First-principles data

Crystal; Case; Method; Remark; Result
HfCl4 adsorbed on AlN(10-10), with one F on each top Al and one H on each top N; coverage 1.08 per nm², intact; r2SCAN+rVV10; -; "minimum Hf-F distance between adsorbate Hf and surface F 2.31 Å; shortest hydrogen bond donated by surface N-H groups, H···Cl distance 2.41 Å; largest adsorption-induced change in Hf-Cl bond length 0.125 Å"
HfBr4 on amorphous SiO2 (4.1 F per nm²); coverage 0.69 per nm², intact; r2SCAN+rVV10; "one small patch, and a learned potential made the glass; the surface is metastable, as it has a lower form"; "minimum Hf-F distance between adsorbate Hf and surface F 2.95 Å; largest adsorption-induced change in Br-Hf bond length 0.018 Å"